Pt4Cu3Sn (space group I4/mmm), (100) surface, 8.0 Å film / PBEsol (remark: doubtful) / density of states N(E) averaged over approximately EF ± 0.2 eV: 0.472 states/eV per atom